Ni2CoSi in P4/mmm by r2SCAN → net spin moment 0.00 μB/atom
Ni2RhPt in I-4m2 by r2SCAN → net spin moment 0.76 μB/atom